Calculated properties

## Ba2NiTeO6 (space group Fm-3m)
r²SCAN+U results
distance to the next valence band of its spin: 0.00 eV

## triclinic C18H18Eu2N2O22 (space group P-1, no. 2)
r²SCAN+rVV10 results
hole mass within layers: 6.1 m_e
hole density of states mass: 5.2 m_e
effective density of valence states at 300 K: 3e+20 per cm³
distance to the next valence band of its spin: 0.05 eV
distance to the valence top of the other spin: 0.13 eV

## orthorhombic KPbBrF2 (space group Cmcm, no. 63)
r²SCAN results
formation energy: -2.35 eV/atom

## Bi2PtO4 (space group P4/ncc)
r²SCAN results
density: 9.95 g/cm³

## ZrTiRh2Sb2 (space group Pm)
r²SCAN results
electrons per atom (filled shells, Sb 5s): 1.5
band centre from the valence band top (filled shells, Sb 5s): -10.00 eV
electrons per atom (filled shells, Sb 5p): 3.6
band centre from the valence band top (filled shells, Sb 5p): -3.34 eV

## tetragonal Zr3Ni5 (space group P4/mmm, no. 123)
r²SCAN results
states at the Fermi level per eV per atom of its element (Zr 4d): 0.58
states at the Fermi level per eV per atom of its element (Ni 3d): 0.35

## monoclinic CaNi3As2 (space group C2/m, no. 12)
r²SCAN results
states at the Fermi level per eV per atom of its element (Ca 3d): 0.22
states at the Fermi level per eV per atom of its element (Ni 3d): 0.67
states at the Fermi level per eV per atom of its element (As 4s): 0.023
states at the Fermi level per eV per atom of its element (As 4p): 0.36

## hexagonal RhZnIn2 (space group P63/mmc, no. 194)
r²SCAN results
colour CIELAB (L*): 77
colour CIELAB (a*): -3
colour CIELAB (b*): 3
colour CIELAB (C*): 4

## hexagonal Pd2SbTe2 (space group P63/mmc, no. 194)
r²SCAN+rVV10 results
states at the Fermi level per eV per atom of its element (Pd 4d): 0.26
states at the Fermi level per eV per atom of its element (Sb 5s): 0.056
states at the Fermi level per eV per atom of its element (Sb 5p): 0.29
states at the Fermi level per eV per atom of its element (Te 5s): 0.026
states at the Fermi level per eV per atom of its element (Te 5p): 0.55

## Ca2ZnSn3 (space group P63/mmc)
r²SCAN results
electrons per atom (filled shells, Zn 3d): 10
band centre from the Fermi level (filled shells, Zn 3d): -8.15 eV
electrons per atom (filled shells, Sn 5s): 1.6
band centre from the Fermi level (filled shells, Sn 5s): -7.99 eV
electrons per atom (filled shells, Sn 5p): 3.5
band centre from the Fermi level (filled shells, Sn 5p): -2.90 eV

## ScFe2B2C (space group I4/mmm)
r²SCAN results
colour CIELAB (L*): 80
colour CIELAB (a*): -1
colour CIELAB (b*): 7
colour CIELAB (C*): 7

## orthorhombic K2BaIrO5 (space group Immm, no. 71)
r²SCAN results
nearest neighbours (Ir–O): 1.93 Å
nearest neighbours (K–O): 2.69 Å
nearest neighbours (Ba–O): 2.84 Å

## monoclinic KLiFe2I8 (space group C2/m, no. 12)
r²SCAN+U+rVV10 results
electrons per atom (filled shells, K 3p): 6.0
band centre from the valence band top (filled shells, K 3p): -13.15 eV
electrons per atom (filled shells, Fe 3d): 6.1
band centre from the valence band top (filled shells, Fe 3d): -5.60 eV
electrons per atom (filled shells, I 5p): 5.5
band centre from the valence band top (filled shells, I 5p): -1.50 eV

## hexagonal Pd2BiSb (space group P-6m2, no. 187)
r²SCAN results
states at the Fermi level per eV per atom of its element (Pd 4d): 0.25
states at the Fermi level per eV per atom of its element (Bi 6s): 0.066
states at the Fermi level per eV per atom of its element (Bi 6p): 0.45
states at the Fermi level per eV per atom of its element (Sb 5s): 0.098
states at the Fermi level per eV per atom of its element (Sb 5p): 0.52

## tetragonal Sr3PbTe4 (space group P4/mmm, no. 123)
r²SCAN shifted to the HSE06 gap + SOC results
calculated onset above band gap: 0.00 eV
onset of direct absorption at 10 per μm: 1.68 eV
direct absorption at 589 nm: 47 per μm
efficiency of an ideal solar cell 0.5 μm thick by direct absorption: 33.2 %

## HfVFe (space group Amm2)
r²SCAN results
nearest neighbours (Fe–Fe): 2.46 Å
nearest neighbours (V–Fe): 2.46 Å
nearest neighbours (Hf–Fe): 2.93 Å